Calculated properties

According to RPBE//rev-vdW-DF2, the reaction Ti(NH2)I3* + H* → Ti(NH2)I2* + HI* on N/Ti-terminated TiN(100) (remark: only an estimate, as no saddle converged) has an activation barrier from the separately adsorbed reactants of 1.78 eV.

According to optB88-vdW//rev-vdW-DF2, the reaction Ni(acac)2* + H* → Ni(acac)* + Hacac* on Ni/Si-terminated NiSi(111) (Hacac: acetylacetone (enol), acac: acetylacetonate) (remark: the same calculation in rev-vdW-DF2 missed its lab check; an adsorbed state has a lower form, perhaps behind a barrier; only an estimate, as no saddle converged) has an activation barrier from the separately adsorbed reactants of 0.87 eV.

According to optB88-vdW//rev-vdW-DF2, the reaction AlCl3* + ScBr3* → AlBrCl3* + ScBr2* on Al/Sc-terminated Al3Sc(111) (remark: the same calculation in rev-vdW-DF2 missed its lab check; only an estimate, as no saddle converged; further bonds break past the saddle; the top lies below the separated reactants or products) has an activation barrier from the separately adsorbed reactants of 0.62 eV.

According to r2SCAN+rVV10//rev-vdW-DF2, the reaction Mo(PhEt)* + O* → Mo(cyclo[C(CHCH3)CHCHCHCHCH])* + OH* on Mo(321) (PhEt: ethylbenzene) (remark: the same calculation in rev-vdW-DF2 missed its lab check) has an activation barrier from the separately adsorbed reactants of 1.75 eV.

At the r2SCAN+rVV10//rev-vdW-DF2 level, the reaction Ru(Me-amd)2(CO)2* + O* → Ru(Me-amd)(CO)2* + CH3NC(CH3)(O)NCH3* on Ru(10-11) (Me-amd: N,N'-dimethylacetamidinate) (remark: the same calculation in rev-vdW-DF2 missed its lab check; the saddle is only one stage's, and another may be higher; DFT didn't follow the whole path) shows an activation barrier from the separately adsorbed reactants of 1.80 eV.

According to RPBE//rev-vdW-DF2, the step in which adsorbed CH$_3$C(O)CC(CH$_2$)O and adsorbed O react to give adsorbed CH$_3$C(O)CC(CH)O and adsorbed OH on Ir(211) has an activation barrier from the separately adsorbed reactants of 1.68 eV.

At the RPBE//rev-vdW-DF2 level, the reaction H2* + Cl* → HCl* + H* on Ru/Si-terminated CsCl-type RuSi(110) shows an activation barrier from the separately adsorbed reactants of 0.72 eV.

According to RPBE//rev-vdW-DF2, the formation of MoO(NH)Cl$_2$* and HCl* from MoO(NH)Cl$_3$* and H* on the (001) facet of β-Mo$_2$N terminated by both molybdenum and nitrogen (remark: a much lower path may exist; only an estimate, as no saddle converged) has an activation barrier from the separately adsorbed reactants of 1.70 eV.